Computed values

When rhombohedral ordered Cd0.25Hg0.5Zn0.25Te (space group R3m) is calculated with LDA, the volume per atom is 31.9 A^3/atom.
When MgY4Se7 (space group Cm) (+3% uniaxial strain along [010], other dimensions held) is calculated with r2SCAN (remark: doubtful: this method may have relaxed the cell to another structure than the given one), the computed direct band gap is 1.608 eV.
When tetragonal Re2V (space group I4/mmm) is calculated with HSE06, the volume per atom is 14.0 A^3/atom.
When Hf2CrN3 (space group Immm) (+1.5% biaxial strain in the (001) plane) is calculated with OFR2, the computed Eg is 0.00 eV.
We ran PET-MAD-S 1.6 (machine-learned potential) on monoclinic ordered Rb0.5K1.5N2F (space group Cm) and found that its volume per atom is 19.1 A^3/atom.
We ran PBEsol on Au3TaSe4 (space group P-43m) (remark: doubtful: two programs disagree under PBEsol) and found that its formation energy per atom is -0.29 eV/atom.
We ran r2SCAN on Ti4InGa (space group C2/m) (remark: doubtful: it relaxed to a cell whose proportions differ from the given one's by over 8%) and found that its volume per atom is 17.3 A^3/atom.
We ran HSE12s on Gd3YO (space group Pm-3m) (at 0.5 GPa) and found that its density of states N(E) averaged over approximately EF ± 0.2 eV is 0.558 states/eV per atom, its degree of spin polarisation around EF is 30.61 % and its largest local spin magnetic moment μ_spin is 7.303 μ_B.
We ran HSE06+D3 on monoclinic HfCl2Br2 (space group P2/c) and found that its computed Eg is 4.61 eV.
We ran r2SCAN on tetragonal In3AgLa (space group I4mm) and found that its (ρλ)_c is 70.82 10⁻¹⁶ Ω m².
When hexagonal CuInLa2Si2 (space group P-6m2) is calculated with MS-PBEl, the volume per atom is 23.5 A^3/atom.
We ran r2SCAN on tetragonal AlRu3Ti2 (space group P4/mmm) (remark: without LO-TO splitting) and found that its maximum zone-center phonon frequency (no LO-TO splitting) is 373 1/cm.
We ran PBEsol on cubic GaMgLi2 (space group Fm-3m) and found that its lowest zone-center optical phonon frequency (negative if imaginary) is 151.7 1/cm, its electron-phonon coupling constant λ is 0.456 and its electron mean free path at 300 K is 10.35 nm.
When monoclinic ordered Na0.5Li0.5AuF4 (space group C2/m) (biaxially strained by +1.2% in the (001) plane) is calculated with PBEsol, the volume per atom is 14.7 A^3/atom.
We ran MACE-MPA-0 (machine-learned potential) on hexagonal LiYO2 (space group P63/mmc) and found that its incompressibility is 92 GPa.
We ran r2SCAN on chalcopyrite GaCuTe2 (ε_[001] = +1.5%, uniaxial) and found that its lowest zone-center optical phonon frequency (negative if imaginary) is 60.20 1/cm.
When Ti3Si4C7 (space group R3m) (+1% biaxial strain in the (10-10) plane) is calculated with r2SCAN, the volume per atom is 11.7 A^3/atom.
We ran rVV10 on HfSi2 (space group P6222) and found that its density of states N(E) averaged over approximately EF ± 0.2 eV is 0.366 states/eV per atom.
We ran PBEsol on FrCdICl2 (space group P4/mmm) and found that its volume per atom is 32.8 A^3/atom.
We ran LDA on In2Al2PSb3 (space group Pmm2) and found that its CBM effective mass is 0.13 m0.
We ran revPBE0+SOC on HgSc4As4Se (space group R3m) and found that its computed Eg is 2.74 eV.
When orthorhombic Cs2SeF2Br2Cl2 (space group Fmmm) is calculated with PET-MAD-S 1.6 (machine-learned potential) (remark: doubtful: the cell and its end members may not have kept one structure), the E_mix (ref. Cs2SeF2Cl4 and Cs2SeF2Br4, both I4/mmm) is -1.737 meV atom⁻¹.
When LaCo2NiCu2 (space group Cccm) is calculated with WC, the total magnetic moment per atom is 0.44 μ_B/atom.
When orthorhombic Zn2AsN3 (space group Cmc21) is calculated with r2SCAN, the volume per atom is 11.5 A^3/atom.
We ran PBEsol on monoclinic ordered Ge0.625Si0.375 (space group Pm) (biaxially strained by +1.2% in the (001) plane) and found that its energy difference ΔE with respect to the unstrained lattice is 3.489 meV atom⁻¹ and its average of the two in-plane principal stresses (tension taken as positive) is 2.114 GPa.
When monoclinic FeCo2 (space group C2/c) (ε_[010] = +1.2%, uniaxial) is calculated with PBEsol, the density of states N(E) averaged over approximately EF ± 0.2 eV is 1.110 states/eV per atom, the degree of spin polarisation around EF is -47.23 %, the largest local spin magnetic moment μ_spin is 2.528 μ_B, the energy difference ΔE with respect to the unstrained lattice is 0.737 meV atom⁻¹ and the axial stress under uniaxial loading (tensile positive) is 1.946 GPa.
When cubic NiZnSb (space group F-43m) is calculated with PBEsol, the electron-phonon coupling constant λ is 0.304 and the electron mean free path at 300 K is 13.33 nm.
We ran HSE03 on rhombohedral AlTlPAs (space group R3m) and found that its computed direct band gap is 0.672 eV.
We ran MACE-MPA-0 (machine-learned potential) on monoclinic Ba4PO (space group P2/m) (remark: without LO-TO splitting) and found that its maximum zone-center phonon frequency (no LO-TO splitting) is 208 1/cm.
When Y4Te3S4 (space group C2/m) is calculated with r2SCAN+D3(BJ)-ATM, the average ε∞ is 7.439 and the n_avg (long-wavelength limit, mean over directions) is 2.728.
We ran HSE06 on cubic AlNaCs2F6 (space group Fm-3m) (biaxially strained by +2% in the (001) plane) (remark: without LO-TO splitting) and found that its maximum zone-center phonon frequency (no LO-TO splitting) is 522 1/cm.
When cubic Cd3GeN (space group Pm-3m) is calculated with PBEsol, the Hill-averaged Poisson ratio is 0.431, the polycrystalline longitudinal elastic wave velocity vl is 3.595 km/s, the transverse acoustic velocity vT in polycrystalline form is 1.249 km/s and the Debye temperature derived from elastic moduli is 159.9 K.